Crystal; Space group; Method; Result
chromium(III) sulfide; P-1; r²SCAN; average volume per atom 17.1 Å3/atom
Ba2Bi4Sb; I4/mmm; r2SCAN+rVV10; "per-atom electron population of the occupied Sb(5s) states 1.9; E_F-referenced center of mass of the occupied Sb 5s partial DOS -8.87 eV; per-atom electron population of the occupied Sb(5p) states 3.7; E_F-referenced center of mass of the occupied Sb 5p partial DOS -2.27 eV"
chalcopyrite AgGaSe2; I-42d; r2SCAN+rVV10; "zz component of the Ag electric-field-gradient tensor in its principal axis system 4.71 ×10²¹ V/m²; η_Q(Ag) 0.00; zz component of the Ga electric-field-gradient tensor in its principal axis system 0.047 ×10²¹ V/m²; η_Q(Ga) 0.01; magnitude of e²qQ/h at the Ga site 0.195 MHz; frequency of the uppermost Ga NQR line 0.097 MHz"
Mg5PtIn; P4/mmm; r²SCAN; "average partial charge on magnesium by Bader partitioning 1.45 e; average partial charge on platinum by Bader partitioning -4.23 e; average partial charge on indium by Bader partitioning -3.03 e"
Cl6Fr2NaSc; Fm-3m; r2SCAN+rVV10 shifted to the HSE06 gap; "long-wavelength limit of the optical refractive index n_∞ 1.73; high-frequency relative permittivity 3.01; optical constant n at 589 nm 1.76; Abbe value 40; photon energy hν at the 1 per micron onset of direct absorption 5.66 eV; computed absorption threshold measured from the band-gap energy 0.11 eV"
CuPt3Sn4Y2; P-4m2; r²SCAN; "per-atom electron population of the occupied Sn(5s) states 1.4; E_F-referenced center of mass of the occupied Sn 5s partial DOS -8.20 eV; per-atom electron population of the occupied Sn(5p) states 2.9; E_F-referenced center of mass of the occupied Sn 5p partial DOS -3.59 eV"
Sr2Ir4AlGe3; P-4m2; r²SCAN; enthalpy of formation -0.72 eV per atom
Al3CuHf2; R-3m; r²SCAN; "ε″ (interband, 0.5 eV) 55; ε″ (interband, 0.75 eV) 47; ε″ (interband, 1 eV) 27; ε″ (interband, 1.25 eV) 23; ε″ (interband, 1.5 eV) 23; ε″ (interband, 2 eV) 18"
CrF8Li2Tl; Cmmm; r2SCAN+U; "Cr spin moment magnitude (with SOC) 2.39 Bohr magnetons; net spin magnetic moment including spin–orbit interaction 3.00 μB per formula unit"
CInRuSc2; P4/mmm; r²SCAN; "zz component of the C electric-field-gradient tensor in its principal axis system -2.22 ×10²¹ V/m²; η_Q(C) 0.00"
CoRu4Ir4; I4/mmm; r²SCAN; "R(450 nm) 73 %; R(550 nm) 76 %; R(633 nm) 76 %; R(650 nm) 77 %"
RhS5Y6; C2/m; r²SCAN; computed band-gap energy 0.00 eV
Al2AmSe4; Cccm; r2SCAN+rVV10; "per-atom electron population of the occupied Al(3p) states 1.6; per-atom electron population of the occupied Am(6d) states 1.4; per-atom electron population of the occupied Am(5f) states 7.0; occupied Am 5f band center relative to the valence band maximum -0.16 eV; per-atom electron population of the occupied Se(4p) states 4.6; occupied Se 4p band center relative to the valence band maximum -4.08 eV"
Ba2O6RhSr; Fm-3m; r²SCAN; "first-neighbor distance r(Rh–O) 1.91 Å; first-neighbor distance r(Sr–O) 2.36 Å; first-neighbor distance r(Ba–O) 3.03 Å"
CrRh2Ti3; P4/mmm; r²SCAN; average volume per atom 14.4 Å3/atom
CsS4SiTm; P212121; r2SCAN+rVV10; "per-atom electron population of the occupied Cs(5p) states 6.0; occupied Cs 5p band center relative to the valence band maximum -7.38 eV; per-atom electron population of the occupied Tm(5d) states 1.7; per-atom electron population of the occupied Si(3p) states 2.2; per-atom electron population of the occupied S(3p) states 4.8; occupied S 3p band center relative to the valence band maximum -1.84 eV"